Calculated properties

Q: What does r2SCAN on HSE06 geometries give for a pair made of a nitrogen-on-arsenic substitution and gallium on the arsenic site in ZB gallium arsenide (charge -1, spin 1/2, about C1 symmetry, nucleus: As with 4 Ga at 2.46 to 2.51 Å, 3.88 Å from the atom with the most spin)?
A: The ⁷⁵As nuclear quadrupole coupling constant is 28.2 MHz and the site spin magnetisation (Voronoi-cell integration) is 0.059 electrons.